First-principles data

Vacancy-mediated migration of tin in TaC (tantalum monocarbide) (Fm-3m) (on C's site, paired with a vacancy of C) was studied in RPBE on r2SCAN geometries (remark: not checked against measurements), where its solute-vacancy binding energy (positive if they attract) equals 0.27 eV.

Vacancy-mediated migration of aluminum in TiSi (titanium monosilicide) (Pnma) (on Si's site, paired with a vacancy of Si, axes b < c < a) was studied in r²SCAN (remark: not checked against measurements), where its solute-vacancy binding energy (positive if they attract) equals -0.02 eV.

Ta migration by the vacancy mechanism in Ru2Al3 (I4/mmm) (on Al's site, paired with a vacancy of Al) was studied in RPBE on r2SCAN geometries (remark: not checked against measurements; a lower, disordered structure isn't counted), where its solute-vacancy binding energy (positive if they attract) equals 0.06 eV.

Vacancy-mediated migration of silver in ZrC (zirconium monocarbide) (Fm-3m) (on C's site, paired with a vacancy of C) was studied in optB86b-vdW on r2SCAN geometries (remark: not checked against measurements), where its solute-vacancy binding energy (positive if they attract) equals 0.14 eV.

Vacancy-mediated migration of tin in TaB2 (tantalum diboride) (P6/mmm) (on Ta's site, paired with a vacancy of Ta) was studied in optB86b-vdW on r2SCAN geometries (remark: not checked against measurements), where its solute-vacancy binding energy (positive if they attract) equals 0.30 eV.

Vacancy-mediated migration of rhodium in Ti2AlN (P63/mmc) (on Al's site, paired with a vacancy of Al) was studied in PBEsol on r2SCAN geometries (remark: not checked against measurements), where its solute-vacancy binding energy (positive if they attract) equals -0.05 eV.

Within PBEsol on r2SCAN geometries, vacancy-mediated migration of lithium in MoC (molybdenum monocarbide) (P-6m2) (on Mo's site, paired with a vacancy of Mo) (remark: not checked against measurements) is found to have a solute-vacancy binding energy (positive if they attract) of 0.46 eV.

Within r²SCAN, K migration by the vacancy mechanism in Ti5Si3 (P63/mcm) (on Ti's site, paired with a vacancy of Ti) (remark: not checked against measurements) is found to have a solute-vacancy binding energy (positive if they attract) of 0.54 eV.

Within r²SCAN, vacancy-mediated migration of indium in RuSi (ruthenium monosilicide) (Pm-3m) (on Si's site, paired with a vacancy of Si) (remark: not checked against measurements) is found to have a solute-vacancy binding energy (positive if they attract) of 0.05 eV.

Vacancy-mediated migration of palladium in OsAl (Pm-3m) (on Os's site, paired with a vacancy of Os) was studied in optB86b-vdW on r2SCAN geometries (remark: not checked against measurements), where its solute-vacancy binding energy (positive if they attract) equals 0.20 eV.

Sb migration by the vacancy mechanism in Nb2N (P-31m) (on Nb's site, paired with a vacancy of Nb) was studied in r²SCAN (remark: not checked against measurements; the host rearranges differently round the pair and the lone vacancy), where its solute-vacancy binding energy (positive if they attract) equals 1.49 eV.

In migration by the vacancy mechanism in IrSi (Pnma) (on Si's site, paired with a vacancy of Si, axes b < a < c) was studied in PBEsol on r2SCAN geometries (remark: not checked against measurements), where its solute-vacancy binding energy (positive if they attract) equals 0.34 eV.

Sn migration by the vacancy mechanism in TaN (P-6m2) (on N's site, paired with a vacancy of N) was studied in PBEsol on r2SCAN geometries (remark: not checked against measurements; may not be converged with the cell's size; a structure wasn't relaxed in its final electronic state), where its solute-vacancy binding energy (positive if they attract) equals 0.65 eV.

Re migration by the vacancy mechanism in V2N (P-31m) (on V's site, paired with a vacancy of V) was studied in RPBE on r2SCAN geometries (remark: not checked against measurements), where its solute-vacancy binding energy (positive if they attract) equals 0.40 eV.

Within RPBE on r2SCAN geometries, vacancy-mediated migration of yttrium in NiSi2 (nickel disilicide) (Fm-3m) (on Ni's site, paired with a vacancy of Ni) (remark: not checked against measurements; the host rearranges differently round the pair and the lone vacancy; in the lowest pair an atom of Si has filled the Ni vacancy and left its own site empty) is found to have a solute-vacancy binding energy (positive if they attract) of 2.51 eV.